coincidence interface of C54 TiSi2(001) with Ti-terminated TiN(111), 7:19 surface cell match, 4.2° rotation, TiN strained by -3.1% and -3.6%, a < b < c setting by r²SCAN+rVV10 (remark: not checked against measurements; an idealized interface; the partner is strained, as a thick film wouldn't be; the interface was relaxed in a higher electronic state) → work of cleaving inside the TiSi2, leaving its interfacial layer attached 3.40 J/m²
coherent interface of C54 TiSi2(001) with O-terminated α-quartz SiO2(0001), 1:1 surface cell match, 0.1° rotation, SiO2 strained by -2.9% and -3.4%, a < b < c setting by PBEsol (remark: not checked against measurements; an idealized interface; the partner is strained, as a thick film wouldn't be; the bare oxygen-rich face may have a lower form) → work of cleaving inside the TiSi2, leaving its interfacial layer attached 3.63 J/m²